1. MgZnSi2O6 (space group R3): GW (G₀W₀@PBE) calculated Eg 7.45 eV
2. MoReS4 (space group P-3m1): DFT-LDA cell volume per atom 16.5 Å³/atom
3. Sn3SiO8 (space group Pmm2): SCAN (remark: doubtful: it includes the strain energy of another functional's geometry) formation energy -2.07 eV per atom
4. RbBr₂Cl (space group P4/mmm): PET-MAD-S 1.6 (machine-learned potential) formation energy -1.21 eV per atom
5. NdCoAuSi₃ (space group P6̄m2): DFT (PBE) (remark: not the ground state) cell volume per atom 16.6 Å³/atom
6. GeCuPF (space group P4/mmm), on the lattice of SnCuPF: PET-MAD-S 1.6 (machine-learned potential) c44 31.75 GPa, Poisson's ratio νH in the Hill approximation 0.215, longitudinal wave velocity of the polycrystalline aggregate 4.051 km/s, speed of sound (shear waves, polycrystal) 2.441 km/s, ΘD (elastic) 310.2 K
7. La₂NiSiS₆ (space group P4/mmm): DFT (PBEsol) length of lattice vector a 4.531 angstrom, c 9.032 angstrom, mass density 4.988 g cm⁻³, mean nearest-neighbour distance 2.430 angstrom
8. RuSeTe (space group Pmn2₁): PET-MAD-S 1.6 (machine-learned potential) cell volume per atom 20.8 Å³/atom
9. B2 YZn: DFT-LDA (remark: without LO-TO splitting) highest-frequency Γ mode without LO–TO splitting 147 cm⁻¹
10. LuGaYN₃ (space group Imm2): r²SCAN+rVV10 cell volume per atom 12.5 Å³/atom
11. TlGaBi₂ (space group P4/mmm), -0.8% strain applied along the [100] axis: LAK N(E) within ~0.2 eV of EF 0.480 states/eV per atom, elastic strain energy 0.589 meV/atom, uniaxial normal stress (compression negative) -0.235 GPa
12. MgZnGe₂O₆ (space group R3), biaxially strained by +1% in the (0001) plane: DFT (PBEsol) cell volume per atom 10.0 Å³/atom
13. wurtzite CdS (space group P6₃mc), pressure: 3 GPa: DFT (PBE) lowest ω_opt(Γ) (< 0 if imaginary) 40.41 cm⁻¹
14. Li₂HfWO₆ (space group R3): PET-OMat-S (machine-learned potential) compression modulus 130 GPa
15. GeSb₂Se₄, two-dimensional crystal: PBE0@PBE (remark: doubtful) electron affinity χ 5.21 eV
16. TiAuPdSn (space group F4̄3m), pressure: 15 GPa: rev-vdW-DF2 N(E) within ~0.2 eV of EF 0.552 states/eV per atom
17. ZrAg₅Sn₂ (space group Pmm2): PET-OMAD-S (machine-learned potential) (remark: doubtful: it relaxed to a cell whose proportions differ from the given one's by over 8%) formation energy -0.10 eV per atom
18. MgSiTe₃ (space group Cm), pressure: 1.5 GPa: rVV10 (remark: doubtful) N(E) within ~0.2 eV of EF 0.227 states/eV per atom
19. Cd₃Zn₃S₅Se (space group Cm): optB88-vdW effective mass of electrons 0.14 m0
20. HfZrN₂ (space group P6̄m2): DFT-LDA N(E) within ~0.2 eV of EF 0.269 states/eV per atom
21. Ag₅CuGaSn (space group Pmm2): revPBE+D3(BJ) calculated Eg 0.00 eV
22. Li₂TaNbO₆ (space group P4/m): LDA (VWN) calculated Eg 1.95 eV
23. Mg₄PbSiO₈ (space group F4̄3m): DFT (PBEsol) (remark: without LO-TO splitting) highest-frequency Γ mode without LO–TO splitting 741 cm⁻¹
24. ZrSe₃ (space group P2₁/m): GFN1-xTB (tight binding) (remark: doubtful: the gap is so narrow that the bands may be crossed or inverted) calculated Eg 0.06 eV [lab value: optical gap 1.2 eV (ZrSe3 type, optical absorption)]